Computed values

- lead monoxide (#129): HSE06 calculated energy gap 2.00 eV; vs expt.: band gap 1.9 eV (litharge (α, tetragonal))
- rhombohedral rubidium germanium triiodide (#160), (10-10) plane strained biaxially by +3%: PBEsol (remark: doubtful: the k-mesh, or the interpolation on it, may be too coarse) m_h* (harmonic average over directions) 0.081 m_e, E(ε) − E(0) 5.056 meV per atom